Calculated properties

Y₂AlSi₂ (1 0 0) (Immm), 4.1 Å slab / DFT-PBE / electron work function 3.54 eV